Computed values

(cyclopentadienyl)tris(dimethylamido)zirconium adsorbed on a full inhibitor layer of aniline (bound by aniline + OH* → C6H6N* + H2O; 4.2 per nm²), less one molecule per cell, on amorphous HfO2 with 6.7 OH per nm² (1.19 nm² cell) was studied in transition-state theory on r2SCAN+rVV10 (remark: not checked against measurements; one patch of a glass that a learned potential made; with estimated vibrations), where its log10 of the desorption prefactor of the molecularly adsorbed species in s⁻¹ at 250 °C equals 19.0.
Within r2SCAN+rVV10, tricarbonyl(trimethylenemethane)ruthenium adsorbed on a full inhibitor layer of 1,2,4-triazole (bound by triazole → C2H2N3* + ½ H2; 5.4 per nm²), less one molecule per cell, on pristine Cu(111) (cell footprint 1.48 nm²) (remark: the inhibitors move aside, over an unknown barrier) is found to have a closest O···Cu contact, O of the molecule to Cu of the surface of 3.25 Å, a vertical distance of the precursor's Ru above the undisturbed layer's highest heavy atom of 2.1 Å and a net Bader charge on the adsorbed molecule of -0.01 e.
Within r2SCAN+rVV10, the reaction C8H10N* + H2 → PhNMe2 + H* at a full inhibitor layer of N,N-dimethylaniline (bound by PhNMe2 → C8H10N* + ½ H2; 2.0 per nm²) on pristine W(110) (cell footprint 1.48 nm²) (remark: this method missed its lab check on layers' densities and losses; other bonds change too) is found to have an energy of the adsorbed products relative to the separated reactants of -1.33 eV, a ΔE$_r$ for non-interacting reactants going to non-interacting products of 2.08 eV and a desorption energy of the gaseous by-product of 3.41 eV.
The reaction [C12H28NSi]* + HfCp(NMe2)3 → NMe2* + [C12H28NSi]Hf(C5H5)(NMe2)2* (HfCp(NMe2)3 = (cyclopentadienyl)tris(dimethylamido)hafnium) at a full inhibitor layer of (dimethylamino)dimethyl(octyl)silane (bound by SiMe2(nOct)(NMe2) → SiC12H28N* + ½ H2; 1.9 per nm²) on pristine Ru(0001) (at a gas pressure of 10 Pa, in a 1.57 nm² simulation cell) was studied in transition-state theory on r2SCAN+rVV10 (remark: not checked against measurements; from a constrained structure, not a true saddle; with estimated vibrations), where its log10(A / s⁻¹) for the reaction from the adsorbed state at 250 °C equals 8.4.
The reaction [C5H7O2]* + Mo(cht)(CO)3 → [C5H7O2]Mo(cht)(CO)2* + CO (Mo(cht)(CO)3 = tricarbonyl(cycloheptatriene)molybdenum) at a full inhibitor layer of acetylacetone (enol) (bound by Hacac → C5H7O2* + ½ H2; 3.4 per nm²), less one molecule per cell, on bare TiN(100) (1.78 nm² cell, gas at 10 Pa) was studied in transition-state theory on optB88-vdW//r2SCAN+rVV10 (remark: not checked against measurements; a spectator ligand has slipped on or left its metal; with estimated vibrations), where its base-10 logarithm of the per-site net rate in s⁻¹ at 150 °C, assuming no competing reactions equals -15.2, its base-10 logarithm of the per-site net rate in s⁻¹ at 250 °C, assuming no competing reactions equals -12.9 and its base-10 logarithm of the per-site net rate in s⁻¹ at 350 °C, assuming no competing reactions equals -11.3.
Within optB88-vdW//r2SCAN+rVV10, the reaction O-[C10H23Si]* + Ru(EtCp)2 → O-Ru(EtCp)* + [C10H23Si]EtCp (Ru(EtCp)2 = bis(ethylcyclopentadienyl)ruthenium) at a full inhibitor layer of (dimethylamino)dimethyl(octyl)silane (bound by SiMe2(nOct)(NMe2) + H* → SiC10H23* + C2H7N; 2.8 per nm²) on amorphous SiO2 with 4.1 OH per nm² (1.45 nm² cell) (remark: not checked against measurements; a structure isn't fully relaxed; from a constrained structure, not a true saddle; one patch of a glass that a learned potential made; the slab has a lower form) is found to have an apparent barrier (transition state vs. separated reactants) of 4.14 eV and an activation barrier from the adsorbed state of 5.58 eV.
The reaction Mo(CO)6 → Mo(CO)5* + CO* at a full inhibitor layer of butyltrihydroxysilane (bound by Si(nBu)(OH)3 → SiC4H11O3* + ½ H2; 5.2 per nm²), less one molecule per cell, on pristine Mo(110) (cell footprint 1.54 nm²) was studied in r2SCAN+rVV10 (remark: not checked against measurements; from a constrained structure, not a true saddle; the reference layer relaxed to a lower form), where its apparent barrier (transition state vs. separated reactants) equals 3.82 eV, its activation barrier from the adsorbed state equals 4.28 eV and its ΔE$_{TS}$, inhibited minus uninhibited surface, each at its best site equals 9.13 eV.
Within transition-state theory on r2SCAN+rVV10, the reaction HfCl4 → HfCl3* + Cl* at a full inhibitor layer of (dimethylamino)trimethylsilane (bound by SiMe3(NMe2) → SiC5H14N* + ½ H2; 2.0 per nm²), less one molecule per cell, on pristine Rh(111) (at a gas pressure of 10 Pa, in a 0.99 nm² simulation cell) (remark: not checked against measurements; r2SCAN+rVV10's magnetism here may be an artefact; the product can fall back, so it assumes a further step that takes 1 s; with estimated vibrations) is found to have a base-10 logarithm of the per-site net rate in s⁻¹ at 150 °C, assuming no competing reactions of 3.8, a base-10 logarithm of the per-site net rate in s⁻¹ at 250 °C, assuming no competing reactions of 3.3 and a base-10 logarithm of the per-site net rate in s⁻¹ at 350 °C, assuming no competing reactions of 3.0.